According to PET-OMat-S (machine-learned potential), Co₂Pt₂NiAl (space group No. 12) has a volume of 12.9 Å³ per atom.
According to BEEF-vdW, PdPbBr₆ (space group No. 166) has a volume of 36.7 Å³ per atom.
According to PBEsol, PbCu₂O₃ (space group No. 65) has a volume of 13.5 Å³ per atom.
According to HSE06, Na₂LaYTe₄ (space group No. 10) has a volume of 33.2 Å³ per atom.
According to PBEsol, Cs5AuO2Te (space group P4/mmm) has a volume of 37.7 Å³ per atom.
According to r2SCAN+D3(BJ), InSbSSe₂ (space group No. 156) (-1% uniaxial strain parallel to [11-20]) has a volume of 25.3 Å³ per atom.
According to PBEsol, NaClF (space group I4/mmm) (+1.6% biaxial strain in the (110) plane) has a volume of 17.3 Å³ per atom.
At the PET-MAD-S 1.6 (machine-learned potential) level, CdSr₂RhO₅ (space group No. 71) shows a volume of 14.2 Å³ per atom.